Computed values

- CS2 [Pbcn], at 6 GPa: r²SCAN+rVV10 conduction-band effective mass 0.77 m0
- As<sub>2</sub>Se<sub>3</sub> [C2/m], under 4.5 GPa pressure: MS-B86bl conduction-band effective mass 0.20 m0 [experiment: As2Se3 (phase not stated) at ambient pressure: electron mass = 0.36 m_e]
- Mg<sub>2</sub>In<sub>2</sub>Se<sub>3</sub>Te<sub>2</sub> [P-3m1]: rev-vdW-DF2 conduction-band effective mass 0.27 m0
- ZnV<sub>2</sub>O<sub>6</sub> [Amm2]: DFT-r2SCAN conduction-band effective mass 1.76 m0
- HfS2Br2 [C2/m]: rev-vdW-DF2 conduction-band effective mass 1.23 m0
- Ga<sub>2</sub>Si<sub>2</sub>O<sub>7</sub> [C2/m], uniaxially strained by -2.4% along [001]: DFT-r2SCAN conduction-band effective mass 0.40 m0
- Na3ScCl6 [R3], on the lattice of Na3LuCl6: DFT-HSE06 (remark: doubtful) conduction-band effective mass 5.81 m0
- C<sub>5</sub>H<sub>13</sub>O<sub>3</sub>P [P2<sub>1</sub>/c], under 1 GPa pressure: rVV10 (remark: doubtful: the cell isn't fully relaxed) conduction-band effective mass 0.65 m0
- Cd<sub>3</sub>S<sub>2</sub>Se [R3m]: DFT-PBEsol conduction-band effective mass 0.09 m0
- C6H14P4O4Te2 [P-1]: r²SCAN+D3(BJ) conduction-band effective mass 0.75 m0
- CdZrSi<sub>2</sub>O<sub>7</sub> [C2], uniaxially strained by -4.5% along [100]: DFT (LDA) conduction-band effective mass 0.55 m0
- Pb<sub>2</sub>SnTiO<sub>6</sub> [Fm-3m]: DFT-r2SCAN conduction-band effective mass 0.30 m0